First-principles data

DFT-r2SCAN run on Al₃La₃NiSi₂ in P6̄2m, no. 189 finished: C11 = 93.9 GPa, C12 = 58.3 GPa, C13 = 61.7 GPa, C33 = 148 GPa, C44 = 75.9 GPa
DFT-r2SCAN run on Zr4CuSi4 in C2/m finished: C46 = 1.6 GPa
DFT-r2SCAN run on Ho2Fe2Si2C in C2/m finished: C44 = 107 GPa, C55 = 71.5 GPa, C66 = 77.6 GPa, C15 = 18.6 GPa, C25 = 5.2 GPa, C35 = -22.8 GPa
DFT-r2SCAN run on YCo3Ga2 in Cmmm finished: C44 = 71.3 GPa, C55 = 79.2 GPa, C66 = 59.7 GPa
DFT-r2SCAN run on Ca₂MoO₆Sn in P2₁/c, no. 14 finished: C44 = 85.6 GPa, C55 = 70.3 GPa, C66 = 91.4 GPa, C15 = 4.4 GPa, C25 = -2.5 GPa, C35 = 8.0 GPa
r²SCAN+rVV10 run on TiTeS in R-3m finished: C11 = 100 GPa, C12 = 26.3 GPa, C13 = 10.1 GPa, C33 = 37.2 GPa, C44 = 9.1 GPa, C14 = 1.3 GPa
r²SCAN+rVV10 run on F₃O₂Re in P2₁/c, no. 14 finished: C44 = 22.6 GPa, C55 = 18.5 GPa, C66 = 14.9 GPa, C15 = 2.6 GPa, C25 = -2.0 GPa, C35 = 3.2 GPa
r²SCAN+rVV10 run on AuBaScSe₃ in P2₁/m, no. 11 finished: C44 = 27.7 GPa, C55 = 20.7 GPa, C66 = 42.2 GPa, C15 = -7.8 GPa, C25 = 1.3 GPa, C35 = 4.8 GPa
DFT-r2SCAN run on InLa₂PtZn in P2₁/m, no. 11 finished: C46 = -0.7 GPa
r²SCAN+rVV10 run on S₄ScTa in C2/m, no. 12 finished: C11 = 42.3 GPa, C12 = 10.2 GPa, C13 = 30.4 GPa, C22 = 149 GPa, C23 = 26.1 GPa, C33 = 95.1 GPa
r²SCAN+rVV10 run on GeH3Cl in Cmc21 finished: C44 = 4.2 GPa, C55 = 6.7 GPa, C66 = 2.9 GPa
DFT-r2SCAN run on B₃Co₂Ta in Pnma, no. 62 finished: C11 = 545 GPa, C12 = 176 GPa, C13 = 141 GPa, C22 = 468 GPa, C23 = 199 GPa, C33 = 567 GPa
DFT-r2SCAN run on GaScZr in P6₃/mmc, no. 194 finished: C11 = 155 GPa, C12 = 87.1 GPa, C13 = 45.8 GPa, C33 = 155 GPa, C44 = 60.8 GPa
r²SCAN+rVV10 run on C₆H₇CdI₂NO in P1̄, no. 2 finished: C44 = 8.7 GPa, C55 = 2.9 GPa, C66 = 3.9 GPa, C14 = -3.9 GPa, C15 = 1.4 GPa, C16 = -0.5 GPa
r²SCAN+rVV10 run on C10H12N2O7 in P1 finished: C24 = 2.6 GPa, C25 = -1.4 GPa, C26 = -9.3 GPa, C34 = -3.3 GPa, C35 = -20.6 GPa, C36 = 1.9 GPa
r²SCAN+rVV10 run on La5As4Se in Immm finished: C11 = 129 GPa, C12 = 23.7 GPa, C13 = 66.7 GPa, C22 = 174 GPa, C23 = 23.7 GPa, C33 = 127 GPa